Simulation summary

Within rev-vdW-DF2//r²SCAN+rVV10, the reaction [C5H7O2]* + HfCl4 → Cl* + [C5H7O2]HfCl3* at a full inhibitor layer of acetylacetone (enol) (bound by Hacac → C5H7O2* + ½ H2; 2.7 per nm²) on clean W(110) (slab cell with a surface area of 1.48 nm²) (remark: not checked against measurements; a higher saddle may lie on the way; an unconfirmed saddle) is found to have a transition-state level, with the zero of energy at the separated reactants of 0.67 eV and an activation barrier from the adsorbed state of 1.00 eV.
Within DD-RSH-CAM, the point defect Rh_{B} in h-BN (space group P63/mmc, No. 194) is found to have a nearest-neighbour Rh–N distance, charge state +2 of 1.82 angstrom, a displacement of Rh from the lattice site in charge state +2 of 1.05 angstrom, a nearest-neighbour Rh–N distance, charge state +1 of 1.85 angstrom, a displacement of Rh from the lattice site in charge state +1 of 1.06 angstrom, a nearest-neighbour Rh–N distance, charge state 0 of 1.90 angstrom and a displacement of Rh from the lattice site in charge state 0 of 1.12 angstrom.